Task: estimate the r2SCAN+D3(BJ) result for BiSe2 [C2/m] (-3.6% uniaxial strain along [010]).
Answer: m_h* (harmonic average over directions) 0.251 m_0, strain energy 7.167 meV atom⁻¹ and σ_uniaxial (tensile > 0) -2.307 GPa

Q: What does TASK give for MgO₆SiY₂ [R-3] (remark: doubtful)?
A: The m_h* (harmonic average over directions) is 1.913 m_0.